Simulation summary

isolated slab with 8 metal-atom layers built from bulk ferroelectric Pca21 HfO2 in the (101) orientation, polar axis along c, 3 H2O adsorbed on each surface and 1 H⁺ transferred from the positive to the negative surface per 36 Å² cell
functional: r²SCAN+rVV10
remark: not checked against measurements
mean Bader charge of H2O bound to no cations (at the polarization's negative face): -0.01 e
avg. H2O–cation bond length (H2O bound to 1 cation, negative polar face): 2.23 angstrom
average QTAIM charge of H2O with 1 cation neighbor at the surface with negative polarization charge: 0.01 e

isolated slab with 8 metal-atom layers built from bulk ferroelectric Pca21 Hf0.5Zr0.5O2 in the (011) orientation, c as the polar axis, Hf layers alternating with Zr layers, 37 Å² surface cell with 4 H2O added to each side and 1 H⁺ removed from the positive side and placed on the negative side
functional: r²SCAN+rVV10
remark: not checked against measurements
mean Bader charge of H2O bound to no cations (at the polarization's negative face): 0.00 e
avg. H2O–cation bond length (H2O bound to 1 cation, negative polar face): 2.22 angstrom
average QTAIM charge of H2O with 1 cation neighbor at the surface with negative polarization charge: 0.01 e

unsupported 6-cation-layer ZrO2 (010) slab cleaved from the monoclinic P21/c phase, surface loading of 4 H2O for every 27 Å² of each face
functional: r²SCAN+rVV10
remark: not checked against measurements
average Bader charge of surface H2O not bonded to any cation: 0.00 e